First-principles data

crystal & symmetry & system & functional & remark & substitutional energy [eV] \\
\hline
β-AuTi$_{3}$ & - & point defect $\mathrm{Ag_{Ti}}$, on 1 of 24 sublattice sites & r2SCAN+SOC & - & 1.24 \\
Ir$_{3}$Cr & Pm-3m & point defect $\mathrm{Nb_{Ir}}$, on 1 of 24 sublattice sites & r2SCAN & - & -0.17 \\
AgZr$_{2}$S$_{4}$ & I4$_{1}$/amd & point defect $\mathrm{Ta_{Zr}}$, on 1 of 8 sublattice sites & mBEEF & doubtful: it includes the strain energy of another functional's geometry & 2.48 \\
PtIr$_{5}$W$_{2}$ & Amm2 & point defect $\mathrm{Ag_{Ir}}$ (site 2 of 3), on 1 of 20 sublattice sites & OFR2 & doubtful: it includes the strain energy of another functional's geometry & 1.83 \\
Nb$_{3}$Sr$_{4}$O$_{10}$ & I4/mmm & point defect $\mathrm{Ba_{Sr}}$ (9-fold site), on 1 of 8 sublattice sites & r2SCAN+SOC & doubtful: it includes the strain energy of another functional's geometry & 0.24 \\
CrZr$_{2}$LaN$_{4}$ & P2$_{1}$/m & point defect $\mathrm{O_{N}}$ (next to 1 Cr), on 1 of 16 sublattice sites & PBEsol & - & -1.82 \\
CuSbS$_{2}$ & P-1 & point defect $\mathrm{Co_{Cu}}$ (2-fold site), on 1 of 8 sublattice sites & SevenNet-l3i5 (machine-learned potential) & - & -0.17 \\
InCuPdRh & F-43m & point defect $\mathrm{Ag_{Rh}}$, on 1 of 8 sublattice sites & PBEsol & doubtful & 0.62 \\